Simulation summary

RbNa₃F₄ (space group Pm3̄m); PBEsol; B_0: 39 GPa
Rb4HCl3 (space group P4/mmm), (110) surface, 9.7 Å film; PBE; electron affinity: 0.85 eV
Cs₂AgBiI₄Br₂ (space group I4/mmm); PET-OMAD-S (machine-learned potential) (remark: doubtful: the cell and its end members may not have kept one structure); mixing energy relative to Cs₂AgBiBr₆ and Cs₂AgBiI₆ in the Fm3̄m structure: 3.833 meV per atom
CeZr3O8 (space group Pm-3m); MACE-MPA-0 (machine-learned potential); formation enthalpy: -3.48 eV atom⁻¹